Relaxed structures from a DFT study of these cases:
- a Ge dangling bond (backed by two Ge and one Si) with P in place of the Ge near the interface of SiO2 on relaxed Si0.25Ge0.75(001)
- a Ge dangling bond (backed by two Ge and one Si) near the interface of SiO2 on relaxed Si0.25Ge0.75(001)

They can include metastable forms and reference structures, such as a clean host or a free molecule. Learned potentials proposed many of the starting structures, and made any amorphous part.

A periodic cell (Ge69H3O72PSi66, charge -2), relaxed in r2SCAN:
211
Lattice="11.2212 0 0 0 11.2212 0 0.0683 0.5976 30.4881" pbc="T T T"
O 10.595 5.525 0.19
O 11.106 0.319 0.349
P 1.738 7.54 0.437
O 5.344 9.279 0.445
O 3.549 11.117 0.395
Ge 6.652 1.153 0.518
Si 4.779 4.84 0.718
Si 6.664 6.379 0.716
Si 0.952 1.472 0.81
Si 10.068 10.36 0.836
Si 9.612 4.456 0.92
Si 5.854 8.348 1.705
Si 2.746 0.352 1.787
Ge 2.805 5.84 1.771
Ge 5.634 2.939 1.911
Ge 0.119 8.588 1.882
Ge 8.322 0.159 2.04
Ge 11.024 3.001 2.119
Ge 8.268 5.723 2.322
Ge 4.242 7.235 3.23
Ge 4.137 1.595 3.302
Ge 1.42 4.401 3.311
Ge 7.012 9.793 3.316
Ge 1.566 9.991 3.268
Ge 9.842 7.252 3.385
Ge 9.682 1.569 3.525
Ge 6.966 4.169 3.584
Ge 11.23 0.093 4.713
Si 2.791 3.005 4.723
Si 2.89 8.606 4.719
Ge 5.56 11.304 4.661
Ge 5.515 5.729 4.752
Ge 11.225 5.768 4.758
Si 8.456 8.591 4.797
Si 8.407 2.928 4.979
Ge 1.411 1.573 6.099
Si 4.137 4.349 6.148
Ge 7.028 7.145 6.114
Ge 1.444 7.217 6.098
Si 4.21 9.96 6.132
Si 9.826 9.955 6.147
Ge 6.965 1.472 6.176
Si 9.841 4.364 6.189
Ge 5.557 2.953 7.537
Ge 11.234 2.969 7.54
Ge 2.798 5.768 7.534
Ge 5.623 8.588 7.502
Ge 11.222 8.581 7.547
Ge 2.825 11.358 7.524
Ge 8.433 5.749 7.558
Ge 8.444 11.332 7.554
Ge 4.208 7.191 8.948
Ge 4.175 1.568 8.998
Ge 9.818 1.567 8.972
Ge 7.028 4.322 8.973
Ge 1.417 4.353 8.982
Ge 9.801 7.187 8.996
Ge 7.031 9.942 8.975
Ge 1.434 9.959 8.988
Si 2.826 2.995 10.386
Si 8.452 2.964 10.369
Ge 5.595 5.749 10.359
Ge 11.194 5.736 10.388
Si 2.847 8.58 10.377
Si 8.412 8.586 10.381
Ge 5.622 11.376 10.388
Ge 11.233 11.374 10.393
Ge 1.441 7.151 11.741
Si 4.218 9.963 11.745
Si 9.8 9.957 11.723
Ge 1.443 1.611 11.783
Ge 7.063 1.598 11.782
Si 9.797 4.333 11.764
Si 4.202 4.361 11.756
Ge 7.011 7.18 11.758
Ge 8.409 5.729 13.143
Ge 11.174 8.544 13.078
Ge 2.899 11.396 13.133
Ge 11.229 3.021 13.2
Ge 5.648 3.059 13.158
Ge 2.821 5.717 13.192
Ge 5.579 8.582 13.18
Ge 8.482 11.373 13.168
Ge 1.38 9.967 14.411
Ge 4.335 1.606 14.58
Ge 9.839 1.612 14.626
Ge 9.828 7.098 14.559
Ge 4.128 7.199 14.627
Ge 7.09 9.928 14.576
Ge 1.443 4.347 14.72
Ge 6.982 4.465 14.692
Si 8.525 8.545 15.938
Si 2.643 8.6 15.915
Si 2.884 2.882 16.04
Si 8.417 3.025 15.974
Ge 0.077 11.354 15.955
Ge 5.771 11.376 16.004
Ge 11.241 5.835 16.135
Ge 5.565 5.946 16.136
Ge 3.77 10.373 17.017
Si 2.042 0.864 17.119
Si 10.317 9.525 17.13
Si 0.822 7.849 17.268
Si 7.233 1.56 17.35
Si 4.268 4.312 17.367
Si 7.057 7.426 17.421
Ge 9.893 4.22 17.467
H 10.893 3.182 18.004
O 8.444 0.961 18.339
O 7.724 6.317 18.41
Si 5.556 2.685 18.514
O 3.312 5.098 18.511
O 6.509 8.599 18.465
H 3.956 10.018 18.492
O 9.919 9.985 18.679
O 1.869 0.818 18.79
O 1.041 7.711 18.926
O 4.383 1.612 18.958
Si 8.879 5.519 19.203
Si 9.034 11.125 19.406
Si 2.953 1.593 19.707
O 0.899 5.213 19.662
Si 2.397 4.633 19.76
O 9.95 6.612 19.778
O 2.307 3.05 19.875
O 6.196 3.198 19.923
Si 0.33 6.7 19.968
Si 6.678 9.193 19.957
O 7.739 10.403 20.08
O 9.977 0.662 20.519
O 8.16 4.839 20.504
O 5.237 9.725 20.517
Si 6.712 4.288 20.972
O 5.598 5.462 21.043
O 7.154 8.016 20.99
O 3.228 0.997 21.174
O 2.991 5.139 21.17
O 3.966 7.534 21.249
O 0.667 7.128 21.489
Si 4.23 6.001 21.693
Si 4.434 9.003 21.732
Si 10.591 11.51 21.98
O 3.146 9.84 22.214
O 10.101 9.988 22.191
O 0.984 11.493 22.194
O 6.861 3.53 22.383
Si 2.591 11.364 22.372
Si 6.951 7.99 22.597
O 5.542 8.757 22.921
O 9.978 1.281 23.101
Si 0.508 6.883 23.07
O 6.96 6.478 23.155
O 4.243 5.864 23.306
O 8.152 8.714 23.349
O 11.039 5.462 23.422
Si 9.678 9.149 23.489
O 10.738 7.975 23.708
O 3.132 0.667 23.806
O 1.935 6.997 23.808
Si 6.596 3.087 23.904
O 5.237 2.236 24.054
Si 9.383 1.977 24.437
O 7.779 2.089 24.353
Si 3.226 6.314 24.485
O 9.99 3.447 24.576
Si 10.2 5.023 24.738
Si 7.202 5.938 24.668
O 6.562 4.45 24.796
O 9.675 10.054 24.786
Si 4.121 1.396 24.867
O 8.797 5.816 24.877
O 2.83 5.011 25.339
O 3.942 7.4 25.436
O 3.228 2.45 25.692
O 6.545 7.022 25.689
O 9.752 1.166 25.789
O 4.803 11.591 25.932
Si 10.218 10.86 26.032
O 11.058 5.331 26.068
O 0.615 10.788 26.107
Si 3.264 3.888 26.411
Si 5.203 7.606 26.432
O 5.225 9.173 26.849
O 4.71 4.201 27.047
Si 4.521 10.6 27.205
O 2.909 10.482 27.33
O 9.606 10.171 27.359
Si 1.427 11.07 27.489
O 2.245 3.867 27.637
Si 10.816 5.201 27.664
O 1.32 1.431 27.759
O 5.027 6.719 27.77
O 9.299 5.685 27.976
O 10.989 3.643 28.133
Si 5.291 5.173 28.203
O 6.867 4.808 28.265
Si 1.198 2.907 28.387
O 0.673 6.157 28.42
O 5.047 11.168 28.635
Si 10.334 9.747 28.745
O 0.647 10.292 28.67
O 10.434 8.173 29.035
Si 8.111 5.475 29.054
O 4.581 4.95 29.63
O 7.546 6.857 29.724
Si 0.262 7.103 29.699
H 7.409 2.292 29.755
O 1.554 2.834 29.948
O 9.472 10.432 29.916
O 8.683 4.48 30.214
Si 5.09 11.328 30.283

A periodic cell (Ge69H3O72PSi66, charge -1, net moment 1 μB), relaxed in r2SCAN:
211
Lattice="11.2212 0 0 0 11.2212 0 0.0683 0.5976 30.4881" pbc="T T T"
O 10.612 5.527 0.209
O 11.126 0.323 0.357
P 1.753 7.539 0.435
O 5.358 9.295 0.449
O 3.563 11.13 0.41
Ge 6.663 1.168 0.512
Si 4.776 4.846 0.711
Si 6.665 6.388 0.727
Si 0.965 1.484 0.813
Si 10.082 10.368 0.829
Si 9.617 4.462 0.925
Si 5.856 8.365 1.709
Si 2.756 0.363 1.798
Ge 2.812 5.852 1.783
Ge 5.641 2.946 1.915
Ge 0.131 8.588 1.883
Ge 8.333 0.167 2.036
Ge 11.029 3.005 2.124
Ge 8.277 5.731 2.328
Ge 4.248 7.247 3.239
Ge 4.154 1.599 3.312
Ge 1.427 4.406 3.309
Ge 7.024 9.805 3.316
Ge 1.573 9.996 3.273
Ge 9.853 7.256 3.386
Ge 9.689 1.571 3.527
Ge 6.976 4.176 3.588
Ge 0.016 0.096 4.717
Si 2.804 3.008 4.726
Si 2.896 8.611 4.725
Ge 5.569 11.304 4.672
Ge 5.521 5.734 4.756
Ge 11.229 5.771 4.762
Si 8.468 8.597 4.796
Si 8.415 2.929 4.981
Ge 1.419 1.576 6.099
Ge 1.452 7.215 6.104
Ge 7.037 7.151 6.111
Si 4.215 9.962 6.138
Ge 6.976 1.476 6.182
Si 4.147 4.352 6.155
Si 9.844 4.367 6.191
Si 9.837 9.958 6.154
Ge 0.016 2.967 7.543
Ge 5.567 2.953 7.538
Ge 2.802 5.766 7.545
Ge 5.625 8.586 7.51
Ge 11.232 8.582 7.548
Ge 2.831 11.364 7.524
Ge 8.436 5.753 7.557
Ge 8.449 11.332 7.564
Ge 4.184 1.568 8.996
Ge 9.827 1.567 8.977
Ge 1.42 4.348 8.986
Ge 7.033 4.324 8.971
Ge 4.212 7.19 8.954
Ge 9.809 7.186 8.991
Ge 7.035 9.94 8.981
Ge 1.44 9.962 8.986
Si 2.83 2.99 10.385
Si 8.457 2.964 10.369
Ge 5.598 5.748 10.361
Ge 11.197 5.731 10.386
Si 2.849 8.58 10.377
Si 8.418 8.582 10.38
Ge 5.624 11.372 10.387
Ge 11.236 11.37 10.398
Ge 1.44 7.149 11.739
Si 4.225 9.959 11.746
Si 9.798 9.955 11.724
Ge 1.451 1.607 11.786
Ge 7.069 1.594 11.777
Si 9.804 4.326 11.767
Si 4.202 4.361 11.754
Ge 7.016 7.177 11.759
Ge 8.414 5.726 13.139
Ge 11.174 8.541 13.074
Ge 2.899 11.386 13.141
Ge 11.232 3.011 13.203
Ge 5.647 3.053 13.15
Ge 2.818 5.713 13.19
Ge 5.581 8.575 13.181
Ge 8.478 11.366 13.169
Ge 1.38 9.957 14.411
Ge 4.335 1.605 14.574
Ge 9.837 1.603 14.623
Ge 9.829 7.096 14.551
Ge 4.128 7.19 14.624
Ge 7.085 9.924 14.574
Ge 1.441 4.344 14.718
Ge 6.986 4.46 14.676
Si 8.517 8.541 15.936
Si 2.651 8.595 15.913
Ge 0.079 11.349 15.949
Si 2.879 2.875 16.038
Si 8.421 3.022 15.97
Ge 5.763 11.372 15.999
Ge 11.24 5.83 16.13
Ge 5.563 5.933 16.131
Ge 3.769 10.369 17.018
Si 2.04 0.859 17.118
Si 10.313 9.526 17.129
Si 7.225 1.561 17.344
Si 0.827 7.844 17.265
Si 4.266 4.305 17.367
Si 7.055 7.41 17.42
Ge 9.893 4.216 17.467
H 10.905 3.174 17.97
O 8.429 0.939 18.316
O 7.728 6.299 18.396
Si 5.551 2.681 18.527
O 3.308 5.091 18.499
O 6.496 8.579 18.455
H 3.961 10.014 18.491
O 9.914 9.981 18.672
O 1.867 0.806 18.785
O 1.033 7.706 18.918
O 4.377 1.606 18.954
Si 8.877 5.511 19.208
Si 9.021 11.116 19.402
O 0.897 5.209 19.644
Si 2.946 1.587 19.706
O 2.298 3.044 19.85
Si 2.393 4.627 19.752
O 9.948 6.608 19.769
O 6.192 3.195 19.93
Si 0.329 6.693 19.966
Si 6.663 9.18 19.95
O 7.722 10.393 20.06
O 9.959 0.659 20.509
O 8.155 4.833 20.503
O 5.221 9.713 20.502
Si 6.706 4.288 20.98
O 5.593 5.463 21.039
O 7.146 8.011 20.986
O 3.22 1.001 21.174
O 2.991 5.127 21.159
O 3.949 7.529 21.241
O 0.671 7.111 21.485
Si 4.222 6 21.69
Si 4.417 8.999 21.724
Si 10.579 11.511 21.974
O 3.132 9.842 22.203
O 10.094 9.986 22.18
O 0.973 11.5 22.184
O 6.854 3.532 22.388
Si 2.579 11.366 22.372
Si 6.942 7.994 22.596
O 5.527 8.755 22.911
O 9.96 1.28 23.094
Si 0.503 6.873 23.069
O 6.958 6.484 23.156
O 4.232 5.865 23.301
O 8.136 8.735 23.343
O 11.043 5.45 23.425
Si 9.67 9.146 23.479
O 10.715 7.959 23.685
O 3.123 0.667 23.804
O 1.927 7.002 23.81
Si 6.588 3.09 23.911
O 5.225 2.244 24.056
Si 9.371 1.972 24.436
O 7.767 2.087 24.356
Si 3.22 6.319 24.485
O 9.98 3.442 24.579
Si 10.196 5.016 24.739
Si 7.201 5.942 24.669
O 6.558 4.455 24.8
O 9.696 10.043 24.782
Si 4.11 1.398 24.866
O 8.796 5.817 24.876
O 2.829 5.017 25.341
O 3.942 7.406 25.431
O 3.216 2.451 25.695
O 6.545 7.027 25.692
O 9.744 1.157 25.784
O 4.795 11.595 25.932
Si 10.222 10.856 26.029
O 11.051 5.324 26.073
O 0.619 10.797 26.116
Si 3.258 3.89 26.409
Si 5.201 7.612 26.43
O 5.223 9.177 26.855
O 4.705 4.198 27.051
Si 4.521 10.607 27.207
O 2.911 10.49 27.348
O 9.609 10.162 27.355
Si 1.428 11.075 27.499
O 2.238 3.874 27.637
Si 10.812 5.204 27.667
O 1.316 1.433 27.783
O 5.022 6.723 27.768
O 9.298 5.696 27.987
O 10.985 3.65 28.153
Si 5.286 5.177 28.198
O 6.863 4.815 28.276
Si 1.198 2.915 28.394
O 0.669 6.163 28.422
O 5.054 11.18 28.639
Si 10.335 9.748 28.743
O 0.649 10.287 28.677
Si 8.107 5.484 29.059
O 10.431 8.179 29.062
O 4.576 4.959 29.629
O 7.541 6.864 29.737
Si 0.264 7.102 29.702
H 7.421 2.317 29.755
O 9.478 10.446 29.915
O 1.564 2.851 29.957
O 8.681 4.494 30.224
Si 5.096 11.341 30.281

A periodic cell (Ge69H3O72PSi66), relaxed in r2SCAN:
211
Lattice="11.2212 0 0 0 11.2212 0 0.0683 0.5976 30.4881" pbc="T T T"
O 10.646 5.514 0.219
O 11.153 0.321 0.358
P 1.772 7.536 0.43
O 5.383 9.307 0.45
O 3.585 11.135 0.423
Ge 6.681 1.184 0.499
Si 4.772 4.846 0.684
Si 6.672 6.392 0.731
Si 0.984 1.493 0.809
Si 10.101 10.37 0.805
Si 9.629 4.463 0.922
Si 5.868 8.377 1.711
Si 2.771 0.371 1.803
Ge 2.822 5.865 1.797
Ge 5.647 2.951 1.919
Ge 0.149 8.582 1.886
Ge 8.349 0.171 2.03
Ge 11.037 3.002 2.126
Ge 8.291 5.735 2.326
Ge 4.265 7.258 3.247
Ge 4.171 1.598 3.32
Ge 1.435 4.409 3.306
Ge 7.039 9.814 3.316
Ge 1.587 9.999 3.275
Ge 9.866 7.254 3.386
Ge 9.702 1.567 3.529
Ge 6.994 4.18 3.587
Ge 0.033 0.098 4.727
Si 2.82 3.007 4.73
Si 2.908 8.613 4.73
Ge 5.585 11.305 4.683
Ge 5.54 5.737 4.765
Ge 0.018 5.774 4.767
Si 8.482 8.602 4.797
Si 8.426 2.928 4.983
Ge 1.431 1.582 6.103
Ge 1.464 7.215 6.11
Ge 7.053 7.158 6.111
Si 4.225 9.965 6.141
Ge 6.99 1.479 6.188
Si 4.162 4.355 6.162
Si 9.851 4.371 6.192
Si 9.85 9.961 6.163
Ge 2.841 0.151 7.528
Ge 0.023 2.968 7.55
Ge 5.58 2.955 7.543
Ge 5.632 8.586 7.521
Ge 2.811 5.766 7.552
Ge 8.446 5.757 7.56
Ge 0.024 8.582 7.553
Ge 8.46 11.334 7.572
Ge 4.197 1.571 8.999
Ge 9.838 1.567 8.983
Ge 1.431 4.348 8.99
Ge 7.043 4.328 8.973
Ge 4.221 7.189 8.961
Ge 9.822 7.186 8.992
Ge 7.047 9.942 8.988
Ge 1.449 9.968 8.986
Si 2.839 2.988 10.388
Si 8.466 2.965 10.371
Ge 5.606 5.748 10.367
Ge 11.208 5.729 10.389
Si 2.856 8.581 10.377
Si 8.43 8.58 10.384
Ge 0.022 11.369 10.405
Ge 5.633 11.37 10.391
Ge 1.447 7.15 11.74
Si 4.236 9.956 11.748
Si 9.804 9.955 11.729
Ge 1.461 1.605 11.79
Ge 7.08 1.594 11.776
Si 9.816 4.324 11.771
Si 4.209 4.361 11.756
Ge 7.026 7.176 11.762
Ge 5.654 3.05 13.149
Ge 8.423 5.724 13.139
Ge 11.181 8.539 13.075
Ge 2.906 11.381 13.146
Ge 11.24 3.005 13.209
Ge 2.823 5.712 13.191
Ge 5.588 8.571 13.183
Ge 8.483 11.362 13.172
Ge 1.389 9.951 14.41
Ge 9.836 7.093 14.548
Ge 4.343 1.603 14.572
Ge 9.842 1.595 14.624
Ge 4.136 7.183 14.623
Ge 7.088 9.921 14.575
Ge 1.448 4.341 14.718
Ge 6.997 4.457 14.671
Si 8.518 8.537 15.933
Si 2.663 8.591 15.91
Ge 0.086 11.345 15.946
Si 2.886 2.871 16.036
Si 8.43 3.017 15.973
Ge 5.766 11.369 15.999
Ge 11.244 5.821 16.127
Ge 5.568 5.922 16.13
Ge 3.775 10.366 17.019
Si 2.046 0.856 17.117
Si 10.318 9.523 17.126
Si 7.229 1.557 17.344
Si 0.839 7.836 17.261
Si 4.274 4.298 17.369
Si 7.062 7.397 17.417
Ge 9.904 4.208 17.471
H 10.921 3.163 17.954
O 8.434 0.923 18.3
O 7.741 6.283 18.381
O 6.496 8.563 18.446
Si 5.556 2.672 18.536
O 3.312 5.084 18.491
H 3.971 10.008 18.489
O 9.919 9.973 18.666
O 1.871 0.796 18.779
O 4.378 1.598 18.949
O 1.038 7.698 18.91
Si 8.885 5.504 19.211
Si 9.023 11.107 19.398
O 0.902 5.203 19.631
Si 2.948 1.579 19.706
Si 2.397 4.619 19.747
O 2.299 3.037 19.834
O 9.955 6.605 19.759
O 6.2 3.185 19.933
Si 6.661 9.169 19.943
Si 0.336 6.685 19.963
O 7.719 10.384 20.043
O 9.958 0.654 20.502
O 8.159 4.828 20.5
O 5.218 9.702 20.488
Si 6.71 4.284 20.984
O 5.596 5.457 21.033
O 7.149 8.004 20.978
O 3.221 0.998 21.172
O 2.997 5.116 21.152
O 3.948 7.521 21.23
O 0.681 7.1 21.479
Si 4.224 5.994 21.684
Si 4.415 8.992 21.715
Si 10.578 11.506 21.969
O 3.131 9.836 22.193
O 10.097 9.979 22.167
O 0.973 11.498 22.179
O 6.86 3.53 22.391
Si 2.579 11.359 22.369
Si 6.944 7.993 22.59
O 5.527 8.75 22.9
O 9.955 1.272 23.089
Si 0.507 6.863 23.064
O 6.964 6.482 23.151
O 4.236 5.863 23.295
O 8.135 8.739 23.337
O 11.052 5.438 23.421
Si 9.673 9.139 23.466
O 10.71 7.944 23.669
O 3.128 0.658 23.801
O 1.929 7 23.809
Si 6.59 3.088 23.914
O 5.225 2.244 24.055
Si 9.372 1.965 24.433
O 7.769 2.087 24.362
Si 3.226 6.32 24.48
O 9.989 3.431 24.58
Si 10.201 5.006 24.732
Si 7.207 5.94 24.664
O 6.557 4.457 24.799
O 9.717 10.033 24.77
Si 4.112 1.395 24.861
O 8.801 5.806 24.871
O 2.839 5.018 25.339
O 3.95 7.409 25.424
O 3.213 2.444 25.692
O 6.554 7.028 25.687
O 9.747 1.146 25.78
O 4.8 11.595 25.931
Si 10.234 10.847 26.018
O 11.053 5.319 26.07
O 0.632 10.799 26.119
Si 3.263 3.885 26.4
Si 5.209 7.614 26.42
O 5.229 9.177 26.861
O 4.713 4.186 27.043
Si 4.531 10.609 27.205
O 9.623 10.142 27.343
O 2.923 10.496 27.364
Si 1.437 11.075 27.502
O 2.246 3.873 27.633
Si 10.819 5.205 27.661
O 1.314 1.43 27.801
O 5.029 6.719 27.759
O 9.308 5.707 27.995
O 10.993 3.658 28.164
Si 5.295 5.173 28.177
O 6.871 4.813 28.277
Si 1.206 2.919 28.394
O 0.676 6.172 28.413
O 5.07 11.187 28.64
Si 10.343 9.742 28.732
O 0.66 10.273 28.677
Si 8.112 5.488 29.056
O 10.432 8.18 29.093
O 4.582 4.955 29.614
O 7.537 6.863 29.743
Si 0.272 7.096 29.698
H 7.442 2.341 29.75
O 9.488 10.459 29.898
O 1.58 2.864 29.959
O 8.686 4.502 30.228
Si 5.111 11.348 30.275

A periodic cell (Ge69H3O72PSi66), relaxed in HSE06:
211
Lattice="11.2212 0 0 0 11.2212 0 0.0683 0.5976 30.4881" pbc="T T T"
O 10.618 5.53 0.23
O 11.148 0.308 0.383
P 1.754 7.525 0.444
O 3.587 11.124 0.443
Ge 6.675 1.177 0.5
O 5.381 9.3 0.457
Si 4.763 4.853 0.704
Si 0.978 1.483 0.809
Si 6.665 6.387 0.754
Si 10.097 10.357 0.819
Si 9.617 4.467 0.937
Si 5.861 8.375 1.721
Si 2.765 0.368 1.81
Ge 2.81 5.867 1.812
Ge 5.64 2.946 1.921
Ge 0.145 8.572 1.899
Ge 8.341 0.168 2.034
Ge 11.037 3.003 2.126
Ge 8.284 5.734 2.349
Ge 4.163 1.599 3.326
Ge 1.431 4.407 3.315
Ge 4.256 7.261 3.254
Ge 7.034 9.811 3.324
Ge 1.582 9.997 3.281
Ge 9.862 7.255 3.401
Ge 9.696 1.567 3.529
Ge 6.983 4.17 3.595
Ge 0.027 0.098 4.728
Si 2.815 3.008 4.738
Si 2.904 8.616 4.739
Ge 5.579 11.303 4.684
Ge 5.532 5.736 4.766
Ge 0.013 5.772 4.775
Si 8.477 8.602 4.807
Si 8.422 2.924 4.988
Ge 1.424 1.58 6.106
Ge 1.459 7.215 6.115
Ge 7.046 7.156 6.114
Si 4.219 9.967 6.147
Ge 6.983 1.476 6.192
Si 4.155 4.356 6.165
Si 9.844 4.369 6.196
Si 9.846 9.963 6.166
Ge 2.835 0.153 7.531
Ge 5.574 2.956 7.544
Ge 5.626 8.585 7.522
Ge 0.018 2.967 7.552
Ge 2.806 5.766 7.556
Ge 8.44 5.756 7.562
Ge 0.017 8.584 7.555
Ge 8.456 11.333 7.575
Ge 4.191 1.573 9.002
Ge 9.833 1.568 8.986
Ge 1.425 4.347 8.992
Ge 7.037 4.328 8.976
Ge 4.215 7.191 8.964
Ge 9.815 7.187 8.994
Ge 7.043 9.94 8.99
Ge 1.445 9.968 8.99
Si 2.834 2.99 10.392
Si 8.461 2.967 10.372
Ge 11.203 5.731 10.39
Ge 5.601 5.75 10.368
Si 2.851 8.582 10.379
Si 8.424 8.58 10.387
Ge 5.629 11.37 10.391
Ge 11.239 11.371 10.407
Ge 1.443 7.151 11.741
Si 4.231 9.957 11.747
Si 9.799 9.956 11.727
Ge 1.456 1.606 11.794
Ge 7.075 1.595 11.775
Si 9.81 4.325 11.769
Si 4.203 4.363 11.755
Ge 7.019 7.177 11.765
Ge 5.65 3.052 13.145
Ge 8.418 5.724 13.138
Ge 11.175 8.541 13.073
Ge 2.904 11.381 13.146
Ge 11.234 3.009 13.207
Ge 2.82 5.715 13.19
Ge 5.58 8.573 13.186
Ge 8.479 11.362 13.168
Ge 1.386 9.951 14.41
Ge 9.83 7.097 14.546
Ge 4.339 1.605 14.569
Ge 9.835 1.597 14.62
Ge 4.128 7.187 14.629
Ge 7.085 9.924 14.573
Ge 1.441 4.347 14.716
Ge 6.993 4.455 14.67
Si 8.513 8.541 15.93
Si 2.651 8.594 15.916
Ge 0.085 11.35 15.935
Si 2.881 2.875 16.025
Si 8.426 3.015 15.972
Ge 5.762 11.375 15.995
Ge 11.235 5.825 16.123
Ge 5.568 5.922 16.126
Ge 3.768 10.374 17.014
Si 2.044 0.866 17.106
Si 10.314 9.531 17.116
Si 7.222 1.563 17.347
Si 0.823 7.839 17.263
Si 4.268 4.295 17.357
Si 7.065 7.393 17.415
Ge 9.908 4.202 17.464
H 10.927 3.154 17.941
O 8.415 0.933 18.315
O 7.76 6.28 18.362
O 6.497 8.549 18.448
Si 5.54 2.673 18.526
O 3.31 5.079 18.478
H 3.965 10.017 18.485
O 9.912 9.993 18.649
O 1.86 0.818 18.765
O 4.364 1.596 18.925
O 1.01 7.694 18.911
Si 8.883 5.489 19.204
Si 9.015 11.111 19.397
O 0.907 5.201 19.623
Si 2.942 1.585 19.694
Si 2.402 4.624 19.74
O 2.309 3.045 19.839
O 9.949 6.577 19.775
O 6.158 3.193 19.928
Si 6.66 9.163 19.941
Si 0.328 6.673 19.966
O 7.72 10.374 20.035
O 9.951 0.648 20.506
O 8.14 4.804 20.476
O 5.218 9.7 20.477
Si 6.696 4.273 20.978
O 7.142 8.008 20.983
O 3.002 5.133 21.136
O 5.597 5.455 21.058
O 3.22 0.998 21.155
O 3.959 7.529 21.245
O 0.672 7.08 21.484
Si 4.223 6.001 21.692
Si 4.421 9.004 21.714
Si 10.585 11.516 21.97
O 3.139 9.85 22.188
O 10.114 9.994 22.189
O 0.979 11.513 22.169
O 6.86 3.511 22.377
Si 2.583 11.371 22.36
Si 6.941 8.011 22.593
O 5.532 8.779 22.897
O 9.969 1.286 23.086
Si 0.496 6.859 23.069
O 6.956 6.507 23.163
O 4.209 5.865 23.299
O 8.135 8.76 23.324
O 11.042 5.439 23.438
Si 9.673 9.146 23.472
O 10.697 7.941 23.66
O 3.13 0.673 23.79
O 1.911 7.002 23.822
Si 6.595 3.081 23.902
O 5.247 2.219 24.052
Si 9.384 1.968 24.433
O 7.784 2.098 24.356
Si 3.21 6.325 24.488
O 10.004 3.429 24.595
Si 10.191 5.005 24.744
Si 7.194 5.938 24.663
O 6.544 4.455 24.775
O 9.707 10.012 24.792
Si 4.117 1.395 24.857
O 8.784 5.79 24.873
O 2.83 5.028 25.355
O 3.942 7.409 25.428
O 3.235 2.462 25.676
O 6.541 7.016 25.695
O 9.748 1.137 25.772
O 4.78 11.592 25.937
Si 10.226 10.841 26.026
O 11.026 5.326 26.087
O 0.622 10.783 26.124
Si 3.261 3.89 26.405
Si 5.201 7.614 26.424
O 5.222 9.177 26.858
O 4.7 4.201 27.064
Si 4.52 10.604 27.208
O 9.614 10.155 27.358
O 2.914 10.485 27.368
Si 1.429 11.065 27.501
O 2.237 3.856 27.629
Si 10.802 5.195 27.676
O 1.31 1.421 27.785
O 5.024 6.728 27.765
O 9.294 5.691 28.021
O 10.987 3.645 28.159
Si 5.282 5.186 28.196
O 6.853 4.814 28.304
Si 1.197 2.904 28.385
O 0.659 6.153 28.433
O 5.055 11.175 28.646
Si 10.341 9.744 28.738
O 0.655 10.276 28.682
Si 8.098 5.482 29.08
O 10.437 8.181 29.081
O 4.568 4.982 29.631
H 7.435 2.332 29.748
Si 0.256 7.091 29.705
O 7.526 6.855 29.768
O 1.564 2.839 29.95
O 9.491 10.446 29.912
O 8.673 4.499 30.251
Si 5.103 11.337 30.281
